Simulation summary

Zr2Nb intermetallic [P4/nmm, No. 129] by PET-OMat-S (machine-learned potential) → volume 21.7 Å³ per atom
PtPd4Bi [C2/m] by PET-MAD-S 1.6 (machine-learned potential) → volume 16.5 Å³ per atom